DFT results

hydroxylated (101) face of α-cristobalite (SiO₂) bearing 4.9 Q³ silanols per nm², etch step (*O)SnF3 + HF(g) + H2O(g) → *OH + H2O(g) + SnF4(g) (HF breaking the last Sn-O back bond, with H2O as the proton's relay; once the site has reacted with 2 HF; Sn in place of the reacting Si atom; the site also has a dative bond to *OH), 1.63 nm² cell
functional: HSE06-D3(BJ)//r²SCAN+rVV10
remark: not checked against measurements; a lower adsorbed state, with the proton already passed, may exist; a proton is already shared or passed in the adsorbed state
ΔE_ads of the co-adsorbed reactant pair (negative if favorable): -1.59 eV

β-Si3N4(10-10) with 4.5 NH2 and 4.5 NH per nm², etch step (*N)3Si(NH2) + HF(g) + NH3(g) → (*N)3SiF + NH3(g) + NH3(g) (HF replacing NH2, with NH3 as the proton's relay), 1.32 nm² cell
functional: HSE06-D3(BJ)//r²SCAN+rVV10 with a CCSD(T) cluster correction
remark: not checked against measurements
ΔE_ads of the co-adsorbed reactant pair (negative if favorable): -1.18 eV
net energy change from isolated reactants to isolated products: -0.92 eV
reaction energy from separated reactants to adsorbed products: -1.65 eV
energy required to desorb both gaseous products: 0.73 eV

Si(100)-(2×1) passivated with one H per dimer atom (two per dimer), etch step (*Si)SiF3 + HF(g) + H2O(g) → *SiH + H2O(g) + SiF4(g) (HF breaking the last Si-Si back bond, with H2O as the proton's relay; once the site has reacted with 2 HF), 1.18 nm² cell
functional: rev-vdW-DF2//r²SCAN+rVV10
remark: not checked against measurements
pre-reaction coadsorption energy of both molecules, negative when bound: -0.75 eV
energy of reaction between the separated reactants and the separated products: -1.37 eV
reaction energy from the separated reactants to the adsorbed products, before desorption: -1.80 eV
E_des of both gaseous products: 0.43 eV